## La4As2O4S5 (P1)
r2SCAN results
elastic modulus c24: 2.4 GPa
elastic modulus c25: -1.8 GPa
elastic modulus c26: -2.2 GPa
elastic modulus c34: 8.7 GPa
elastic modulus c35: -7.6 GPa
elastic modulus c36: -6.2 GPa

## Ti2Ta4Nb5 (P-1)
r2SCAN results
elastic modulus c24: -6.3 GPa
elastic modulus c25: 10.2 GPa
elastic modulus c26: 10.0 GPa
elastic modulus c34: 5.3 GPa
elastic modulus c35: -6.1 GPa
elastic modulus c36: -5.3 GPa

## C2H6MnO6S (Fddd)
r²SCAN+U+rVV10 results
elastic modulus c44: 23.3 GPa
elastic modulus c55: 16.5 GPa
elastic modulus c66: 15.4 GPa

## RbTi2(PO4)3 (R-3c)
r2SCAN results
elastic modulus c11: 178 GPa
elastic modulus c12: 72.7 GPa
elastic modulus c13: 109 GPa
elastic modulus c33: 241 GPa
elastic modulus c44: 85.8 GPa
elastic modulus c14: -11.7 GPa

## La2PtAuGe4 (Amm2)
r2SCAN results
elastic modulus c11: 146 GPa
elastic modulus c12: 63.8 GPa
elastic modulus c13: 85.1 GPa
elastic modulus c22: 135 GPa
elastic modulus c23: 74.1 GPa
elastic modulus c33: 156 GPa

## Cu2GaS3 (Cc)
r2SCAN results
elastic modulus c46: -11.3 GPa

## C8H24As6BiN2RbS12 (R-3)
r²SCAN+rVV10 results
elastic modulus c15: -0.4 GPa

## Zn3Ga12Al (P-1)
r2SCAN results
elastic modulus c24: 7.6 GPa
elastic modulus c25: 1.6 GPa
elastic modulus c26: 8.8 GPa
elastic modulus c34: 3.2 GPa
elastic modulus c35: 3.4 GPa
elastic modulus c36: -0.5 GPa

## Na2Zn2TeO6 (C2/m)
r2SCAN results
elastic modulus c44: 30.6 GPa
elastic modulus c55: 30.5 GPa
elastic modulus c66: 63.0 GPa
elastic modulus c15: 4.7 GPa
elastic modulus c25: 1.6 GPa
elastic modulus c35: -2.0 GPa

## TmCo2B2C (I4/mmm)
r2SCAN results
elastic modulus c11: 313 GPa
elastic modulus c12: 156 GPa
elastic modulus c13: 131 GPa
elastic modulus c33: 283 GPa
elastic modulus c44: 68.8 GPa
elastic modulus c66: 160 GPa

## GaAl3N4 (Cm)
r2SCAN results
elastic modulus c11: 372 GPa
elastic modulus c12: 111 GPa
elastic modulus c13: 124 GPa
elastic modulus c22: 397 GPa
elastic modulus c23: 128 GPa
elastic modulus c33: 374 GPa

## YAgBi2 (P4/nmm)
r²SCAN+rVV10 results
elastic modulus c11: 109 GPa
elastic modulus c12: 58.7 GPa
elastic modulus c13: 51.7 GPa
elastic modulus c33: 73.1 GPa
elastic modulus c44: 27.0 GPa
elastic modulus c66: 46.3 GPa

## SrGeS3 (C2/m)
r²SCAN+rVV10 results
elastic modulus c44: 26.8 GPa
elastic modulus c55: 30.3 GPa
elastic modulus c66: 16.2 GPa
elastic modulus c15: 8.5 GPa
elastic modulus c25: 1.3 GPa
elastic modulus c35: 11.3 GPa

## LaScP2 (R-3m)
r2SCAN results
elastic modulus c11: 151 GPa
elastic modulus c12: 47.4 GPa
elastic modulus c13: 57.5 GPa
elastic modulus c33: 147 GPa
elastic modulus c44: 64.6 GPa
elastic modulus c14: 15.4 GPa

## CoPd2 (Immm)
r2SCAN results
elastic modulus c44: 96.3 GPa
elastic modulus c55: 23.6 GPa
elastic modulus c66: 90.0 GPa

## CuNiCoF6 (C2/c)
r²SCAN+U results
elastic modulus c46: 4.1 GPa

## C18H6Mg3O12 (R-3)
r²SCAN+rVV10 results
elastic modulus c11: 194 GPa
elastic modulus c12: 65.3 GPa
elastic modulus c13: 52.5 GPa
elastic modulus c33: 65.4 GPa
elastic modulus c44: 8.0 GPa
elastic modulus c14: 4.2 GPa

## calcite-type lutetium borate
r2SCAN results
elastic modulus c11: 305 GPa
elastic modulus c12: 128 GPa
elastic modulus c13: 113 GPa
elastic modulus c33: 182 GPa
elastic modulus c44: 73.0 GPa
elastic modulus c14: 31.0 GPa

## Zr3ZnC2 (P63/mmc)
r2SCAN results
elastic modulus c11: 300 GPa
elastic modulus c12: 99.0 GPa
elastic modulus c13: 68.2 GPa
elastic modulus c33: 197 GPa
elastic modulus c44: 42.9 GPa

## C16H16O2S (P-1)
r²SCAN+rVV10 results
elastic modulus c24: -5.8 GPa
elastic modulus c25: 1.9 GPa
elastic modulus c26: 0.6 GPa
elastic modulus c34: -3.4 GPa
elastic modulus c35: 1.0 GPa
elastic modulus c36: 0.8 GPa

## Hf4BN3 (Pm-3m)
r2SCAN results
elastic modulus c11: 526 GPa
elastic modulus c12: 113 GPa
elastic modulus c44: 162 GPa

## TaTe3 (Cmcm)
r²SCAN+rVV10 results
elastic modulus c44: 11.7 GPa
elastic modulus c55: 42.0 GPa
elastic modulus c66: 19.8 GPa

## stibioclaudetite (SbAsO3)
r²SCAN+rVV10 results
elastic modulus c44: 15.0 GPa
elastic modulus c55: 23.3 GPa
elastic modulus c66: 21.3 GPa
elastic modulus c15: -4.4 GPa
elastic modulus c25: 4.0 GPa
elastic modulus c35: -2.1 GPa

## CoTi(SO4)3 (Cc)
r²SCAN+U results
elastic modulus c11: 95.6 GPa
elastic modulus c12: 28.3 GPa
elastic modulus c13: 78.2 GPa
elastic modulus c22: 91.5 GPa
elastic modulus c23: 72.7 GPa
elastic modulus c33: 136 GPa

## LaYRh4 (F-43m)
r2SCAN results
elastic modulus c11: 203 GPa
elastic modulus c12: 130 GPa
elastic modulus c44: 67.3 GPa

## indium antimonate (P21/c)
r2SCAN results
elastic modulus c44: 80.7 GPa
elastic modulus c55: 60.1 GPa
elastic modulus c66: 69.8 GPa
elastic modulus c15: 9.9 GPa
elastic modulus c25: 23.6 GPa
elastic modulus c35: -11.2 GPa

## Fe2(HPO3)F2 (Pnma)
r²SCAN+U results
elastic modulus c11: 142 GPa
elastic modulus c12: 51.7 GPa
elastic modulus c13: 55.8 GPa
elastic modulus c22: 171 GPa
elastic modulus c23: 50.0 GPa
elastic modulus c33: 90.4 GPa

## FeAlGe (P42/mmc)
r2SCAN results
elastic modulus c11: 236 GPa
elastic modulus c12: 3.1 GPa
elastic modulus c13: 53.3 GPa
elastic modulus c33: 257 GPa
elastic modulus c44: 75.2 GPa
elastic modulus c66: 36.5 GPa

## Sr3In3Al (C2/m)
r2SCAN results
elastic modulus c44: 32.0 GPa
elastic modulus c55: 23.3 GPa
elastic modulus c66: 17.6 GPa
elastic modulus c15: -2.7 GPa
elastic modulus c25: 4.1 GPa
elastic modulus c35: -2.4 GPa

## Hf(Se2O5)(SeO4) (Cc)
r2SCAN results
elastic modulus c44: 24.2 GPa
elastic modulus c55: 35.1 GPa
elastic modulus c66: 19.6 GPa
elastic modulus c15: -0.9 GPa
elastic modulus c25: 0.0 GPa
elastic modulus c35: 2.6 GPa

## InSbTe4 (C2/m)
r²SCAN+rVV10 results
elastic modulus c44: 11.2 GPa
elastic modulus c55: 7.4 GPa
elastic modulus c66: 25.2 GPa
elastic modulus c15: 4.5 GPa
elastic modulus c25: 1.7 GPa
elastic modulus c35: -4.2 GPa

## Nb2Cr3Ru (P63/mmc)
r2SCAN results
elastic modulus c11: 232 GPa
elastic modulus c12: 108 GPa
elastic modulus c13: 118 GPa
elastic modulus c33: 317 GPa
elastic modulus c44: 80.6 GPa